SiBr3Cl adsorbed on Si-terminated TaSi2(10-12) by detailed balance with unit sticking on rev-vdW-DF2 (remark: this method missed its lab check on binding energies) => log10 of the desorption rate constant in s⁻¹ (200 °C) 12.2, log10 of the desorption rate constant in s⁻¹ (300 °C) 12.9, log10 of the desorption rate constant in s⁻¹ (400 °C) 13.4
clean Co(0001) single-crystal surface, ordered monolayer of the carboxylic acid C9H18O2 (R-COOH → RCOO* + ½ H2, R = octyl), 5.44 × 10¹⁴ molecules/cm², 2 per cell by r2SCAN+rVV10 on rev-vdW-DF2 geometries (remark: not checked against measurements; uncertain by about 0.2 μB) => change in the ferromagnetic slab's spin moment on coating 0.2 μB per molecule
amorphous InGaZnO4 of low density (5.24 g/cm³), O atom (bonded to 2 In and 2 Zn; 3.12 Å from the defect) at an O vacancy (charge +2; the missing O was bonded to 1 In, 1 Ga and 1 Zn; nearest metals Zn at 2.2 Å, Ga at 3.0 Å, Zn at 3.4 Å, In at 3.4 Å and Zn at 3.4 Å) by r²SCAN (remark: not checked against measurements; a learned potential made the glass; the structure isn't a minimum in HSE06; includes a lasting rearrangement of the glass; without the cell's charged background, about 0.2 eV higher per unit of positive charge; with the core hole its sign may differ) => initial-state O 1s binding-energy shift (relative to its element's mean in the defect-free film) 0.33 eV, initial-state O 1s binding-energy shift (relative to the same atom without the defect) -0.01 eV
monoclinic HfO<sub>2</sub> (P2<sub>1</sub>/c), vacancy-La pair (Va<sub>O</sub>–La<sub>Hf</sub>), charge +2, spin 1/2, on the O site with 3 Hf at a mean 2.08 Å, about C1 symmetry, nucleus: O with 2 Hf at 1.98 to 2.17 Å and 1 La at 2.40 Å, 2.39 Å from the atom with the most spin by r2SCAN on HSE06 geometries (remark: in a test radical the isotropic part was over 25% off the all-electron value) => isotropic ¹⁷O hyperfine coupling a -49.5 MHz, axial ¹⁷O hyperfine coupling b (A∥ = a + 2b) -40.9 MHz
a-In–Ga–Zn–O with cation ratio In:Ga:Zn = 2:1:2, In atom (bonded to 5 O; 2.60 Å from the defect) at interstitial H (charge +1; as a hydroxyl; nearest metals In at 2.6 Å, Zn at 2.7 Å, In at 2.7 Å, In at 2.7 Å and In at 2.8 Å) by r²SCAN (remark: such values missed their lab check, which had only other elements; a learned potential made the glass) => quadrupole coupling C_Q of ¹¹⁵In -155 MHz, field-gradient asymmetry η 0.58
fluorinated wurtzite ZnO(10-10), with 11.9 F per nm², C atom (in CHO2; bonded to H and 2 O) of reacted HCOOH (split into CHO2 (on Zn) and H (on O)), surface concentration Γ = 0.75 nm⁻² by PBEsol ΔSCF on r2SCAN+rVV10 geometries (remark: not checked against measurements; the surface is metastable, as it has a lower form; other products may be lower; less sure, as electrons probably drifted into a level that the hole pulls down) => core-level C 1s binding-energy shift (relative to C bonded to H and 2 O in gaseous HCOOH) -0.69 eV
gas-phase dissociation ZrCl4(py)⁺ → ZrCl4⁺ + pyridine, py: pyridine by ωB97M-V//ωB97X-D3(BJ) (remark: not checked against measurements) => dissociation energy at 0 K 2.75 eV
O replacing N at the 180° (10-10) DW in wurtzite-phase AlN, defect of charge +1 at the zigzag IDB*, one per 94 Å² of wall, crystal biaxially strained by +4% in the basal plane by r2SCAN+rVV10 (remark: not checked against measurements; uncorrected for its images' field, which can attract the wall) => binding energy to the wall (positive if they attract) 0.098 eV, size of its energy difference between the two domains 0.000 eV